| Compound | Space group | Case | Functional | Density of states within about 0.4 eV of the Fermi energy [states/eV per atom] |
|---|---|---|---|---|
| Si4TiZr | #38 | - | DFT-LDA | 0.284 |
| Al2As3Ga | #71 | Si-for-Al substitution (Si_Al), dopant: Si, 25% | DFT-LDA | 0.395 |
| HfMoSe3Te | #156 | vanadium-for-Mo substitution, substituted fraction x = 1/4 | rev-vdW-DF2 | 0.550 |
| diamond-cubic Ge | Fd-3m | Sb substituting for Ge, 1 in 32 | revPBE | 0.134 |
| Pb4Sb | P-1 | - | DFT (PBE) | 0.567 |
| C15 TaV2 | Fd-3m | Sn substituting for Ta, 1 in 8 | rVV10 | 1.166 |
| C2Ge3Si5 | #8 | Al-for-Si substitution (Al_Si) (site 3 of 5), substituted fraction x = 1/15 | DFT (PBE) | 0.159 |
| In2CTe | R3m | Zn substituting for In (3-fold site), 7.14% Zn | DFT (PBE) | 0.134 |
| CIY | - | two-dimensional (2D) nanosheet | r2SCAN meta-GGA | 0.249 |
| cubic silicon diphosphide | - | neutral Si vacancy defect (v_Si), 24-atom simulation cell | DFT (PBE) | 0.314 |
| BaPPt | #198 | - | DFT (PBE) | 0.406 |
| CsO2 | I4/mmm | under -2% of biaxial strain in the (001) plane | AM05 | 1.431 |